orthorhombic Rh₂ZnB (rhodium zinc boride) in Cmcm, (110) slab, 5.6 Å thin film by r²SCAN → average nearest-neighbor distance ⟨d_NN⟩ 2.176 Å, slab thickness d between the centres of the outermost atoms 4.585 Å, shortest interatomic distance d_min 2.022 Å
(110)-oriented tetragonal Rh-Co-Ni-Al compound RhCo₂Ni₂Al₅ surface in P4/mmm, 6.1 Å thin film by r²SCAN → near-Fermi-level density of states (DOS, window half-width ≈ 0.2 eV) 0.409 states/eV per atom, largest atomic spin magnetic moment 1.031 μB
monoclinic La₄N₂O₃ in C2/m by r2SCAN+rVV10 (remark: doubtful) → hole conductivity effective mass (directional harmonic mean) 1.365 m_e
rhombohedral Mg-Y-Cu compound Mg₃Y₂Cu in R3̄m, Fe on the Cu site, 1-in-4 replacement by HSE (remark: doubtful) → total magnetization of the cell 2.861 μB
Rh2Pd7 in P-31m, neutral Rh vacancy, 27-atom cell by r²SCAN → near-Fermi-level density of states (DOS, window half-width ≈ 0.4 eV) 1.670 states/eV per atom
orthorhombic Na₃NpO₄ (sodium neptunium oxide) in Fmmm, N on the O site (site 2 of 3), 1-in-16 replacement by SevenNet-l3i5 (machine-learned potential) → substitution energy E_sub 3.5 eV
monoclinic Ge₅Te₆ in C2/m, neutral H interstitial, supercell size: 33 atoms by TM → near-Fermi-level density of states (DOS, window half-width ≈ 0.4 eV) 0.416 states/eV per atom
MoGaO4 in I41md, (110) surface, 4.6 Å film by HSE → net spin moment 0.2 μB/atom
layered LiNbO₂, Ga on the Nb site, 1-in-8 replacement by r²SCAN → unit-cell edge length a 2.902 Å, lattice parameter c 10.39 Å, mean dopant–neighbour distance over the 6 closest atoms 2.085 Å, ΔV_atom/V_atom -0.503 %
ZrRh3Zn2 in P-3m1, Hf substituting for Zr, 1 in 6 by PET-OMat-S (machine-learned potential) → substitution energy E_sub -0.2 eV
monoclinic NiPtTe₁₀ (nickel platinum telluride) in C2/m by PBEsol+DMFT → highest long-lived on-site d-electron moment in the paramagnetic (PM) phase 0.110 μB, max. instantaneous d moment 1.020 μB, ratio of the quasiparticle effective mass to the band mass 1.066
Cu4Zn2Sn2Se3STe4 in Cm by r²SCAN → average distance from Se to its 4 nearest neighbors 2.504 Å, average distance from S to its 4 nearest neighbors 2.379 Å
trigonal TiIrP (titanium iridium phosphide) in P31m, S on the P site (9-fold site), 1-in-9 replacement by GGA-PBEsol → substitution energy E_sub 0.9 eV
tetragonal Pd-Ni compound Pd₃Ni in I4/mmm by PET-OMat-S (machine-learned potential) (remark: without LO-TO splitting) → highest Γ-point phonon frequency 221 cm^-1
rhombohedral BaSrMn₂F₁₂ (barium strontium manganese fluoride) in R3̄m by GGA-PBEsol (remark: doubtful) → hole conductivity effective mass (directional harmonic mean) 5.462 m_e
monoclinic As₂OSe₂ in C2/m by PBEsol+D3(BJ) (remark: doubtful: it includes the strain energy of another functional's geometry) → formation energy -0.4 eV atom⁻¹